{"formula": "trigonal TlAu3Se2", "sg": "P-3m1", "xc": "r2SCAN+rVV10", "volume [Å³/atom]": 26.1}
{"formula": "orthorhombic TaPd2", "sg": "Immm", "xc": "PBE", "density [g/cm³]": 13.72, "energy above competing phases [meV/atom]": -17, "cohesive energy [eV/atom]": 5.65, "states at Fermi level [per eV per atom]": 0.61}
{"formula": "monoclinic HfWIr2Si2", "sg": "P21/m", "xc": "r2SCAN", "largest atomic moment [μB]": 0.29, "magnetisation [T]": 0.04, "size of the spin polarisation at Fermi level [%]": 27, "lead of parallel spins over the best other order [meV per magnetic atom]": 4}
{"formula": "triclinic iron(III) phosphate (FePO4)", "sg": "P1", "xc": "r2SCAN+U", "energy above competing phases [meV/atom]": 38}
{"formula": "ScRh6P4", "sg": "P-6", "xc": "r2SCAN", "net magnetic moment [μB/atom]": 0.00}
{"formula": "orthorhombic KBa2InS4", "sg": "Ama2", "xc": "r2SCAN+rVV10", "theoretical band gap [eV]": 3.04}
{"formula": "tetragonal Lu2Y2AgAu3", "sg": "I-4m2", "xc": "r2SCAN", "density [g/cm³]": 11.35, "energy above competing phases [meV/atom]": 17, "cohesive energy [eV/atom]": 4.53, "states at Fermi level [per eV per atom]": 0.50}
{"formula": "FeTcF7", "sg": "Cm", "xc": "r2SCAN+U", "largest atomic moment [μB]": 3.85, "magnetisation [T]": 0.19, "lead of parallel spins over the best other order [meV per magnetic atom]": -46.9}
{"formula": "Ni3ZrS4", "sg": "Pm-3n", "xc": "r2SCAN", "formation energy [eV/atom]": -0.77}
{"formula": "rhombohedral potassium calcium trichloride (KCaCl3)", "sg": "R-3", "xc": "DD-r2SCANH", "theoretical band gap [eV]": 9.21}
{"formula": "triclinic Rb2Mn3S4", "sg": "P1", "xc": "r2SCAN+rVV10", "formation energy [eV/atom]": -1.29}
{"formula": "GdNiZnGa2Al", "sg": "Cmcm", "xc": "r2SCAN+rVV10", "bulk modulus [GPa]": 101}
{"formula": "cubic TlZn2InF6", "sg": "Fm-3m", "xc": "PBE0", "formation energy [eV/atom]": -2.18}
{"formula": "Mn4Br5Cl5", "sg": "Cm", "xc": "r2SCAN+rVV10", "theoretical band gap [eV]": 0.12}
{"formula": "Ba2AcNbO6", "sg": "P21", "xc": "r2SCAN", "density [g/cm³]": 6.80, "cohesive energy [eV/atom]": 6.33}
{"formula": "rhombohedral europium(II) orthophosphate (Eu3(PO4)2)", "sg": "R-3m", "xc": "r2SCAN", "volume [Å³/atom]": 12.7}
{"formula": "orthorhombic MoMn2FeB", "sg": "Cmcm", "xc": "r2SCAN", "density [g/cm³]": 7.51, "energy above competing phases [meV/atom]": 54, "cohesive energy [eV/atom]": 4.78, "states at Fermi level [per eV per atom]": 0.52}
{"formula": "NaIrB", "sg": "P63/mmc", "xc": "r2SCAN", "bulk modulus [GPa]": 93}
{"formula": "monoclinic Si4HBr", "sg": "P2/m", "xc": "r2SCAN+D4", "volume [Å³/atom]": 21.9}
{"formula": "orthorhombic RbAgAlF6", "sg": "Imma", "xc": "r2SCAN", "net magnetic moment [μB/atom]": 0.00}
{"formula": "tetragonal Y2Th6C", "sg": "I4/mmm", "xc": "r2SCAN+rVV10", "volume [Å³/atom]": 29.6}
{"formula": "orthorhombic FeSbOF5", "sg": "Imma", "xc": "r2SCAN+U", "theoretical band gap [eV]": 1.55}
{"formula": "tetragonal CeMnAsO", "sg": "P4/nmm", "xc": "r2SCAN", "volume [Å³/atom]": 18.4}
{"formula": "trigonal CaBe2As2", "sg": "P-3m1", "xc": "HSE06", "theoretical band gap [eV]": 1.25}